When ordered NbGa0.5Al1.5 (R-3m) is calculated with r2SCAN meta-GGA (remark: without LO-TO splitting), the highest zone-center phonon is 542 cm⁻¹.
When ordered Ga0.6Al0.4As0.2P0.8 (Imm2) is calculated with DFT (PBEsol) (remark: without LO-TO splitting), the highest zone-center phonon is 453 cm⁻¹.